DFT results

monoclinic MgZnSe$_2$ (No. 8); DFT-PBEsol; aggregate shear-wave velocity V$_S$ 2.180 km s⁻¹; Debye temperature Θ$_D$ from the average sound velocity 251.8 K
LaThPt4Si4 (Cmmm); SevenNet-l3i5 (machine-learned potential); aggregate shear-wave velocity V$_S$ 1.846 km s⁻¹; Debye temperature Θ$_D$ from the average sound velocity 235.0 K
orthorhombic Hf$_6$FeCo$_2$N$_6$ (No. 69); PET-OMat-S (machine-learned potential); aggregate shear-wave velocity V$_S$ 3.296 km s⁻¹; Debye temperature Θ$_D$ from the average sound velocity 480.1 K
orthorhombic ZrTiTaGe$_2$ (No. 65); DFT-r2SCAN; aggregate shear-wave velocity V$_S$ 3.291 km s⁻¹; Debye temperature Θ$_D$ from the average sound velocity 420.7 K
Cd4Zn6SeS3Te6 (Cm); Stillinger-Weber (force field); aggregate shear-wave velocity V$_S$ 2.207 km s⁻¹; Debye temperature Θ$_D$ from the average sound velocity 244.6 K
tetragonal Sr$_4$In$_2$Au$_6$SnGe$_7$ (No. 121); PET-OMAD-S (machine-learned potential); aggregate shear-wave velocity V$_S$ 1.645 km s⁻¹; Debye temperature Θ$_D$ from the average sound velocity 196.4 K
monoclinic Hf$_2$Zr$_2$GaSi (No. 5); PET-MAD-S 1.6 (machine-learned potential); aggregate shear-wave velocity V$_S$ 2.777 km s⁻¹; Debye temperature Θ$_D$ from the average sound velocity 339.7 K
monoclinic Cs$_2$Pb$_2$STe$_2$ (No. 12); DFT-PBEsol; aggregate shear-wave velocity V$_S$ 0.831 km s⁻¹; Debye temperature Θ$_D$ from the average sound velocity 79.93 K
orthorhombic Sc$_2$Ti$_6$AsP$_3$ (No. 38); PET-OMAD-S (machine-learned potential); aggregate shear-wave velocity V$_S$ 3.767 km s⁻¹; Debye temperature Θ$_D$ from the average sound velocity 501.2 K
monoclinic Hf$_2$FeCo$_4$Ni$_2$ (No. 5); MACE-MPA-0 (machine-learned potential); aggregate shear-wave velocity V$_S$ 2.422 km s⁻¹; Debye temperature Θ$_D$ from the average sound velocity 343.8 K
orthorhombic Pd$_6$AgGa$_2$ (No. 69); DFT-PBEsol; aggregate shear-wave velocity V$_S$ 2.107 km s⁻¹; Debye temperature Θ$_D$ from the average sound velocity 289.3 K
trigonal LiAgMn$_2$TiSe$_6$ (No. 149); MACE-MPA-0 (machine-learned potential); aggregate shear-wave velocity V$_S$ 1.575 km s⁻¹; Debye temperature Θ$_D$ from the average sound velocity 192.5 K
monoclinic HfZr$_5$C$_3$O$_2$ (No. 8); DFT-PBEsol; aggregate shear-wave velocity V$_S$ 3.883 km s⁻¹; Debye temperature Θ$_D$ from the average sound velocity 541.0 K
monoclinic CoRhAs$_2$S$_2$ (No. 4); MACE-MPA-0 (machine-learned potential); aggregate shear-wave velocity V$_S$ 3.754 km s⁻¹; Debye temperature Θ$_D$ from the average sound velocity 494.5 K
hexagonal U$_3$PdPt$_2$In$_3$ (No. 174); MACE-MPA-0 (machine-learned potential); aggregate shear-wave velocity V$_S$ 1.555 km s⁻¹; Debye temperature Θ$_D$ from the average sound velocity 186.3 K
orthorhombic MgNi$_3$PdAg$_4$ (No. 44); EAM (force field); aggregate shear-wave velocity V$_S$ 2.026 km s⁻¹; Debye temperature Θ$_D$ from the average sound velocity 271.4 K
orthorhombic BaSrCa$_6$Se$_8$ (No. 44); PET-OMat-S (machine-learned potential); aggregate shear-wave velocity V$_S$ 2.692 km s⁻¹; Debye temperature Θ$_D$ from the average sound velocity 289.9 K
monoclinic La$_2$Ir$_2$Al$_2$Ga (No. 12); PET-OMAD-S (machine-learned potential); aggregate shear-wave velocity V$_S$ 1.879 km s⁻¹; Debye temperature Θ$_D$ from the average sound velocity 230.6 K
monoclinic MgHgZnCdS$_4$ (No. 8); PET-OMat-S (machine-learned potential); aggregate shear-wave velocity V$_S$ 2.128 km s⁻¹; Debye temperature Θ$_D$ from the average sound velocity 246.7 K
monoclinic Cs$_4$Pb$_4$I$_3$Cl$_9$ (No. 6); PET-MAD-S 1.6 (machine-learned potential); aggregate shear-wave velocity V$_S$ 1.244 km s⁻¹; Debye temperature Θ$_D$ from the average sound velocity 123.7 K
monoclinic Sc$_5$SiSe$_2$S$_3$ (No. 12); MACE-MPA-0 (machine-learned potential); aggregate shear-wave velocity V$_S$ 3.642 km s⁻¹; Debye temperature Θ$_D$ from the average sound velocity 436.4 K
orthorhombic Ti$_6$Nb$_3$FeCo$_2$ (No. 65); DFT-r2SCAN (remark: doubtful); aggregate shear-wave velocity V$_S$ 2.779 km s⁻¹; Debye temperature Θ$_D$ from the average sound velocity 373.3 K
triclinic AlGa$_3$P$_4$S$_{12}$Se$_4$ (No. 1); PET-MAD-S 1.6+D3(BJ) (machine-learned potential); aggregate shear-wave velocity V$_S$ 2.406 km s⁻¹; Debye temperature Θ$_D$ from the average sound velocity 278.7 K
Li4Ba2Cd4SiGe3 (Cm); PET-OMat-S (machine-learned potential); aggregate shear-wave velocity V$_S$ 2.163 km s⁻¹; Debye temperature Θ$_D$ from the average sound velocity 250.5 K